1. CH$_{3}$C(C)C(CH$_{3}$)CHO* → CH$_{3}$C(C)C(CH$_{3}$)CO* + H* on Ru(10$\bar{1}$5): rev-vdW-DF2 (remark: this method missed its lab check) activation barrier relative to the adsorbed reactant 0.57 eV
2. the reaction MoO(acac)2(OH)* → MoO(acac)2* + OH* on Mo(321), acac: acetylacetonate: r2SCAN+rVV10//rev-vdW-DF2 (remark: the same calculation in rev-vdW-DF2 missed its lab check) activation barrier relative to the adsorbed reactant 0.37 eV